When a free-standing 2D crystal of BiSb3Se2S2Te2 is calculated with DFT (r2SCAN) (remark: doubtful: it includes the strain energy of another functional's geometry), the mixing energy relative to isostructural BiSb3Se4Te2 and BiSb3S4Te2 sheets is 7.347 meV per atom.